Crystal; Symmetry; Case; Functional; Remark; Result
clean (110)-oriented NiAl surface; -; "surface Ni atom (bonded to H, 6 Al and 4 Ni, and to Si of the adsorbate; level with the adsorbate-free surface's top heavy atom; one of 2 alike) beside intact adsorbed SiH3(NEt2), adsorbed at a surface density of 1.08 × 10¹⁴ per cm²"; r2SCAN on r2SCAN+rVV10 geometries; -; "Bader charge on Ni in the ground state -1.36 e; final-state Bader charge of Ni, including the core-hole charge -0.59 e"
pristine Cu(111); -; ordered monolayer of the phosphonic acid C2H7O3P (R-PO(OH)2 → RPO3H* + ½ H2, R = ethyl), surface density 5.21 molecules per nm², 2 in each cell; r2SCAN+rVV10 on rev-vdW-DF2 geometries; not checked against measurements; "energy of reaction per attached molecule starting from the unfunctionalised substrate and the gas (negative if downhill) -1.67 eV; bare-surface work function Φ0 4.95 eV"
gas-phase reaction WCl4(OiPr)2 → WCl4(OiPr) + OiPr; -; -; ωB97M-V//PBE0-D3(BJ); "not checked against measurements; unsure, as CCSD(T) disagrees"; "bond dissociation energy at 298 K (as an enthalpy) 267.3 kJ/mol; ΔG_rxn at 298 K and 1 bar 202 kJ/mol; ΔG_rxn at 500 K and 1 bar 156 kJ/mol; ΔG_rxn at 700 K and 1 bar 110 kJ/mol"
bcc Mo(110)/melt-quenched MoO2/bcc Mo(110) junction with a MoO2 thickness of about 7 Å; -; energetically most favorable of 3 small supercell samples, bottom-to-top layer order, in-plane alignment with close-packed rows parallel; r2SCAN + Landauer transport; "this method missed its lab check on sharp joins of pure metals; a learned potential made the glass; the film has reacted with the leads"; "specific resistance, ↑ spin channel only 17.0 fΩ m²; spin-down resistance-area product 15.4 fΩ m²"
OH-functionalized amorphous SiO2 at 4.1 OH/nm²; -; "etch step (*O)2Si(OH)2 + H2O(g) → (*O)Si(OH)3 + *OH (H2O breaking the Si-O back bond, with a neighbouring group of the surface as the proton's relay; once the site has reacted with 1 H2O), reacting Si initially has O nearest neighbors at 1.61, 1.63, 1.63 and 1.63 Å and loses its bond to the one at 1.63 Å, 1.45 nm² cell"; rev-vdW-DF2//r2SCAN+rVV10; "r2SCAN+rVV10 missed its lab check on barriers; one patch of a glass that a learned potential made; one site of one small amorphous model; the surface is metastable, as it has a lower form"; "barrier height ΔE‡ above the adsorbed pre-reaction complex 1.78 eV; ΔE‡ measured from the separated reactants 1.06 eV; reverse barrier height 1.37 eV"
(2×1)-O/W(110) with 1/2 ML of O at 3-fold sites; -; reaction H2 → H* + H*, 1.13 nm² of surface per supercell; rev-vdW-DF2//r2SCAN+rVV10; not checked against measurements; energy of the adsorbed products relative to the separated reactants -0.88 eV
Sb in place of one Al atom in the top plane of the Al-terminated Al3Ti(110) surface; -; -; rev-vdW-DF2; this method missed its lab check on pure metals; "substitution energy of Sb for Al (Sb referenced to gas-phase SbH3 minus 3/2 H2, Al to solid Al) -2.16 eV; E_segr from a like site at 5.4 Å depth to this site (negative if exothermic) -0.98 eV"
an isolated pair of neutral S and Cu atoms; -; lowest electronic state found, classical scattering by the repulsive part of the potential, by centre-of-mass energy; scalar-relativistic PBE0; not checked against measurements; "momentum-transfer cross section at 100 eV 2.92 Å²; momentum-transfer cross section at 300 eV 1.77 Å²; momentum-transfer cross section at 1000 eV 0.938 Å²; momentum-transfer cross section at 3000 eV 0.442 Å²"
NaTl-type LiZn; Fd-3m; (111) top surface, current along [10-1], single crystal with fully diffuse surfaces; r2SCAN + a Boltzmann size-effect model; "not checked against measurements; its bulk resistivity comes from a calculation that missed its lab check"; "thin-film resistivity at 295 K and 5 nm thickness 15.8 μΩ-cm; thin-film resistivity at 295 K and 10 nm thickness 11.5 μΩ-cm; thin-film resistivity at 295 K and 20 nm thickness 9.28 μΩ-cm"
CH3I adsorbed on Si-terminated C54-TiSi2(111); -; -; RPBE//rev-vdW-DF2; the same calculation in rev-vdW-DF2 missed its lab check; "adsorption energy (negative values indicate binding) 0.08 eV; energy of formation from CH4(g), HI(g) and H2(g) 0.82 eV"
SiBrCl3* → SiBrCl2* + Cl* on the Si-terminated Mo5Si3(110) surface; -; -; harmonic transition-state theory on optB88-vdW//rev-vdW-DF2; the same calculation in rev-vdW-DF2 missed its lab check on barriers; "log10 kf(200 °C) in s⁻¹ 6.6; log10 kf(300 °C) in s⁻¹ 7.6; log10 kf(400 °C) in s⁻¹ 8.3; log10 kb (s⁻¹ per site, unit coverages) at 300 °C -5.7; log10 of the fraction of gas-phase collisions with the surface that lead to reaction at 300 °C -4.5"
β-Ga2O3:Sn (C2/m, [Sn] = 9.5×10²⁰ cm⁻³, on 2.5% of Ga sites); -; r2SCAN cell dimensions of the dopant-free crystal, periodic neutral dopants on 6-coordinate sites with O ligands, spin-orbit effects excluded; LAK on r2SCAN geometries; the same calculation in HSE06 missed its lab check; "calculated shift in band-gap energy when the undoped host is given as many electrons, balanced by a uniform positive background charge -0.005 eV; optical band gap widening (undoped host, same electron concentration, jellium background) 1.024 eV; m*_opt (undoped host + jellium, same electron concentration) 0.427 m₀; unscreened plasma energy ħω_p of the undoped host at the same electron density in jellium 1.75 eV"
antipolar orthorhombic (Pbca) HfO2 with Bi on 12.5% of the cation sites and compensating vacancies on 3.12% of the O sites; -; stress-free, one quasi-random Hf28Bi4O62 cell; r2SCAN+rVV10; -; volume/cation 34.07 Å3
the gas-phase dissociative ionization e⁻ + Et2S2 → CH3CH2SS + C2H5⁺ + 2 e⁻; -; parent molecule: diethyl disulfide; ωB97M-V//ωB97X-D3(BJ); not checked against measurements; minimum energy thermochemically required for the reaction at 0 K 10.47 eV
L12 Al3Sc; -; (111) single crystal, in-plane transport perpendicular to [10-1], fully diffuse surface scattering (p = 0); r2SCAN + a Boltzmann size-effect model; "not checked against measurements; its bulk resistivity comes from a calculation that missed its lab check"; "thin-film resistivity at 295 K and 5 nm thickness 14.4 μΩ-cm; thin-film resistivity at 295 K and 10 nm thickness 10.8 μΩ-cm; thin-film resistivity at 295 K and 20 nm thickness 8.61 μΩ-cm"
a-Al2O3 with an OH site density of 7.2 sites/nm²; -; "tricarbonyl(trimethylenemethane)ruthenium adsorbed on a full inhibitor layer of ethanol (bound by EtOH + OH* → C2H5O* + H2O; 5.4 per nm²), 1.11 nm² of surface per supercell"; ωB97M-V//r2SCAN+rVV10; "not checked against measurements; one patch of a glass that a learned potential made; the slab has a lower form"; adsorption energy for molecular (undissociated) adsorption, negative if favourable -0.66 eV
adsorbed SiI3OC(CH3)(CHC(CH3)(O)) on CoSi(100) with Co/Si termination; -; -; optB88-vdW//rev-vdW-DF2; "the same calculation in rev-vdW-DF2 missed its lab check on binding energies; a lower, chelated state may have been missed"; "Gibbs free energy change on adsorption (harmonic) at 200 °C and 10 Pa -1.25 eV; Gibbs free energy change on adsorption (harmonic) at 300 °C and 10 Pa -0.92 eV; Gibbs free energy change on adsorption (harmonic) at 400 °C and 10 Pa -0.59 eV"
amorphous GaZnO_x (Ga/Zn = 1/1); -; "O atom (neighbours Ga at 1.88 Å (which has 3 O), Ga at 1.92 Å (5 O), Zn at 1.99 Å (4 O); 1.79 Å from the defect) at an O vacancy holding one H (charge -1; as H on metal; the missing O was bonded to 2 Ga and 2 Zn; nearest metals Ga at 1.3 Å, Zn at 1.8 Å, Zn at 2.1 Å, Zn at 3.2 Å and Zn at 3.4 Å)"; HSE06 on r2SCAN geometries; "such values missed their lab check; a learned potential made the glass; metals trap two of the electrons, and in HSE06 such forms are almost never as stable as charge +1; the sign means little, as η is near 1"; "¹⁷O QCC (C_Q) 4.42 MHz; asymmetry parameter of the nuclear quadrupole interaction 0.91"
aminated monoclinic HfO2(001), with 3.8 bridging NH2 and 3.8 bridging OH per nm²; -; "C atom (in C3H9Si; bonded to 3 H and Si; one of 3 alike) of the adsorbed product of the step N-H* + SiMe3(NMe2) → N-SiMe3* + HNMe2, coverage 0.95 per nm²"; PBEsol ΔSCF on r2SCAN+rVV10 geometries; "its lab check passed, but had no case like this; the surface is metastable, as it has a lower form; the product may have lower forms"; C 1s binding energy (referenced to the vacuum level of the adsorbate-free surface, calibrated to one measured line) 288.50 eV
gas-phase ligand exchange between TaF5 and AlH3 to form TaHF4 and AlH2F; -; -; r2SCAN-D4//ωB97X-D3(BJ); not checked against measurements; enthalpy change from reactants to products at 298 K -9.7 kJ/mol
hydrogen-passivated silicon (001) surface with 2×1 periodicity; -; reaction SiH3(g) + H* → SiH4(g) (abstraction by a radical) at a surface Si atom, slab model with a 2.36 nm² lateral cell; transition-state theory on r2SCAN+rVV10; "this method missed its lab check on barriers; a barrierless path may exist"; "common logarithm of the barrier-crossing frequency per free site, in s⁻¹, from the gas at 1 Torr and 400 °C 4.3; common logarithm of the barrier-crossing frequency per free site, in s⁻¹, from the gas at 1 Torr and 600 °C 4.2; common logarithm of the barrier-crossing frequency per free site, in s⁻¹, from the gas at 1 Torr and 800 °C 4.2; common logarithm of the barrier-crossing frequency per free site, in s⁻¹, from the gas at 1 Torr and 1000 °C 4.2"
Ru; P63/mmc; Al-Al pair (Al on Ru's site), 96-site supercell; DFT (r2SCAN); "not checked against measurements; the interaction reaches far, so further shells and periodic images may matter; only an order of magnitude, with no vibrational entropy"; "log₁₀ K_pair at 100 °C (dilute-limit equilibrium ratio of pair concentration to the product of isolated-solute concentrations, all per host atom) 2.2; log₁₀ K_pair at 400 °C (dilute-limit equilibrium ratio of pair concentration to the product of isolated-solute concentrations, all per host atom) 1.6"
amorphous multicomponent oxide with In, Ga and Zn cations in a mole ratio of 2:2:1; -; "O atom (bonded to 1 In, 1 Ga and 1 Zn; 2.23 Å from the defect) at interstitial H (charge +1; as a hydroxyl; nearest metals Ga at 2.4 Å, In at 2.6 Å, In at 2.7 Å, In at 3.0 Å and Ga at 3.3 Å)"; DFT (r2SCAN); "such values missed their lab check; a learned potential made the glass; includes a lasting rearrangement of the glass"; "¹⁷O QCC (C_Q) 3.94 MHz; asymmetry parameter of the nuclear quadrupole interaction 0.52"
gas-phase reaction Ta(NEt)Et3 → Ta(NEt)HEt2 + C2H4; -; -; ωB97M(2)//PBE0-D3(BJ); not checked against measurements; reaction enthalpy change, ΔH_rxn (298 K) 118.9 kJ/mol
gas-phase reaction [GaH2(vinyl)]2 → 2 GaH2(vinyl); -; -; a collision-limit estimate on CCSD(T)//PBE0-D3(BJ); not checked against measurements; "log10 k∞ (s⁻¹), upper bound, 200 °C 9.0; log10 k∞ (s⁻¹), upper bound, 300 °C 10.8; log10 k∞ (s⁻¹), upper bound, 400 °C 12.1"
amorphous InGaZnO4 of low density (5.24 g/cm³); -; "Zn atom (bonded to 4 O; 3.59 Å from the defect) at an O vacancy holding one H (charge +1; as H on metal; the missing O was bonded to 2 Ga and 1 Zn; nearest metals Ga at 1.8 Å, Zn at 2.0 Å, Ga at 2.7 Å, Zn at 3.1 Å and Zn at 3.6 Å)"; HSE06 on r2SCAN geometries; "such values missed their lab check; a learned potential made the glass"; ⁶⁷Zn quadrupole coupling constant (C_Q) -17.0 MHz
orthorhombic Ni2Ge; Pnma; r2SCAN-relaxed structure, b < a < c; DFT (PBEsol); -; Fermi velocity averaged over the Fermi surface 4.10 ×10⁵ m/s
amorphous In-Ga-Zn oxide (In:Ga:Zn = 1:1:4); -; "O atom (bonded to 4 Zn; 3.43 Å from the defect) at an O vacancy holding one H (charge +1; as H on metal; the missing O was bonded to 1 Ga and 2 Zn; nearest metals Ga at 1.7 Å, Zn at 1.9 Å, Zn at 2.9 Å, Ga at 3.4 Å and Zn at 3.4 Å)"; DFT (r2SCAN); "such values missed their lab check; a learned potential made the glass"; "¹⁷O QCC (C_Q) -2.25 MHz; asymmetry parameter of the nuclear quadrupole interaction 0.61"
elementary step CCCHO* + * → HCO* + C2* on Mo(110); -; -; RPBE//rev-vdW-DF2; -; forward barrier Ea,fwd, referenced to the adsorbed reactant 0.94 eV
Pca2₁ Hf0.5Zr0.5O2 with 6.25% La on cation sites, compensated by vacancies on 1.56% of O sites; -; lattice-matched to the polar phase's (001) plane under +2% biaxial strain, own minimum-energy orientation, cation disorder from a single Hf15Zr15La2O63 SQS; DFT (LDA); not checked against measurements; energy relative to the polar orthorhombic Pca2_1 film -13.8 meV per formula unit
isolated neutral Mn–Zn atom pair; -; for the lowest-energy unrestricted determinant found; scalar-relativistic MP2; "less sure, as one determinant describes the pair poorly; unlike r2SCAN's"; net number of unpaired electrons at 1.2 Å 3
gas-phase ligand exchange SiH2I2 + SiH2Cl2 → SiH2ClI + SiH2ClI; -; -; PBE0-D3(BJ)//ωB97X-D3(BJ); not checked against measurements; 298 K activation enthalpy for the singlet channel measured from the separated-reactant asymptote 129.5 kJ/mol